DFT results

amorphous InGaZnO₄, Ga atom (bonded to 4 O and 1 H; to 4 O without the defect; 1.87 Å from the defect) at interstitial H (charge -1; as H on metal; nearest metals Ga at 1.9 Å, In at 1.9 Å, Ga at 3.2 Å, Ga at 3.2 Å and Ga at 3.4 Å) by HSE06 on r²SCAN geometries (remark: such values missed their lab check; a learned potential made the glass; usually not the lowest form at this charge; includes a lasting rearrangement of the glass) -> nuclear quadrupole coupling constant C_Q of ⁷¹Ga -14.5 MHz
amorphous Ga₂O₃, Ga atom (bonded to 5 O; to 6 O without the defect; 2.24 Å from the defect) at an O vacancy holding two H (charge 0; as two H on metals; the missing O was bonded to 4 Ga; nearest metals Ga at 1.8 Å, Ga at 2.1 Å, Ga at 2.2 Å, Ga at 2.3 Å and Ga at 3.2 Å) by LAK on r²SCAN geometries (remark: such values missed their lab check; a learned potential made the glass) -> nuclear quadrupole coupling constant C_Q of ⁷¹Ga -20.0 MHz
amorphous In-Ga-Zn oxide (In:Ga:Zn = 1:2:1), Ga atom (bonded to 4 O; 2.74 Å from the defect) at an O vacancy (charge +2; the missing O was bonded to 1 In, 1 Ga and 1 Zn; nearest metals Zn at 2.1 Å, Ga at 2.7 Å, In at 2.9 Å, Zn at 3.4 Å and Ga at 3.5 Å) by HSE06 on r²SCAN geometries (remark: such values missed their lab check; a learned potential made the glass; includes a lasting rearrangement of the glass) -> nuclear quadrupole coupling constant C_Q of ⁷¹Ga 27.7 MHz